DFT results

Within r2SCAN+rVV10, a free-standing (-111) slab of monoclinic (P21/c) Hf$_{0.5}$Zr$_{0.5}$O$_{2}$ with 5 cation layers (layered Hf/Zr ordering, 5 adsorbed H$_{2}$O per face, 44 Å² surface cell) (remark: not checked against measurements) is found to have a magnitude of the shear surface stress along the cell's 6.73 Å edge of 0.25 N/m.